Ru(10-11) with adsorbed CH3C(C)CH / optB88-vdW//rev-vdW-DF2 (remark: the same calculation in rev-vdW-DF2 missed its lab check) / formation energy (against CH4(g) and H2(g)): 2.64 eV
SiN(CH3)2(ads) on Mo3Si(110) with Si termination / rev-vdW-DF2 (remark: this method missed its lab check) / formation energy (against CH4(g), NH3(g), SiH4(g) and H2(g)): 0.49 eV
H adatom on Mo(321) precovered with 10.8 O atoms per nm², slab cell with a surface area of 1.11 nm² / rev-vdW-DF2 (remark: this method missed its lab check on clean surfaces) / formation energy (against H2(g)): -0.78 eV / change in adsorption energy from the clean surface (positive if weaker): -0.02 eV
cyclo[CH(SiCl2)CHCHCHCH] adsorbed on Si-terminated PtSi(011) (axes b < a < c) / optB88-vdW//rev-vdW-DF2 (remark: the same calculation in rev-vdW-DF2 missed its lab check) / formation energy (against HCl(g), SiH4(g), CH4(g) and H2(g)): 1.75 eV
interstitial O2 in amorphous Ga-Zn-O (Ga:Zn = 5:1), site next to a void, relaxing at q = 0 to triplet O2 with no O–metal bonds, Fermi level at the CBM, referenced to gas-phase O2 / HSE06 (relaxed in HSE06) (remark: a learned potential made the glass; not checked against measurements, and a related check on crystals missed; without dispersion; one site in one model) / formation energy (charge 0): 1.06 eV / formation energy (charge -1): 0.07 eV / formation energy (charge -2): -0.88 eV
V_O near the a-HfO2/1L-WSe2 interface, 2.0 Å inside amorphous HfO2 from interface 2, site coordinated by 3 Hf, Fermi level at the valence band maximum of single-layer WSe2, relative to O2 molecules / HISS (remark: one site in one model; the defect moves or rebonds away from this site; not checked against measurements) / formation energy (charge 0): 4.26 eV
CH3CCHCCH3(ads) on RuAl(100) with Al termination / RPBE//rev-vdW-DF2 (remark: the same calculation in rev-vdW-DF2 missed its lab check) / formation energy (against CH4(g) and H2(g)): 5.89 eV
Rh(111) with adsorbed CHCCHC / rev-vdW-DF2 (remark: this method missed its lab check) / formation energy (against CH4(g) and H2(g)): 4.37 eV